First-principles data

EuAu2 intermetallic (space group #74) by HSE06 hybrid DFT → computed electronic band gap 0.0 eV
Hf4GeSiC2 (space group #187) by HSE06 hybrid DFT → computed electronic band gap 0.0 eV
UCoAl4 intermetallic (space group #189) by r2SCAN meta-GGA → optical reflectivity R at 450 nm 52 %, optical reflectivity R at 550 nm 56 %, optical reflectivity R at 633 nm 59 %, optical reflectivity R at 650 nm 59 %
scandium rhodium antimonide (ScRh2Sb) (space group #139) by r2SCAN meta-GGA → D(EF) with spin-orbit interaction 0.36 per eV per atom
cesium osmium phosphide (Cs2OsP2) (space group #72) by r2SCAN+rVV10 → optical reflectivity R at 450 nm 28 %, optical reflectivity R at 550 nm 25 %, optical reflectivity R at 633 nm 21 %, optical reflectivity R at 650 nm 20 %
zirconium nickel aluminum silicide (Zr2Ni4AlSi3) (space group #115) by r2SCAN meta-GGA → L* (CIELAB colour) 72, a* (CIELAB colour) 3, CIE 1976 b* coordinate 0.00, C* 3
C21H13BF2N2S (space group #2) by r2SCAN+rVV10 shifted to the HSE06 gap → direct-transition absorption onset at α = 10 × 10⁴ cm⁻¹ 2.07 eV, photovoltaic efficiency limit of a 0.5 μm film from direct optical transitions 20.4 %
C6H11Cl5OZr (space group #2) by r2SCAN+rVV10 → mean Bader atomic volume of zirconium 11.6 Å³, mean Bader atomic volume of hydrogen 6.9 Å³, mean Bader atomic volume of carbon 8.2 Å³, mean Bader atomic volume of oxygen 14.4 Å³, mean Bader atomic volume of chlorine 32.3 Å³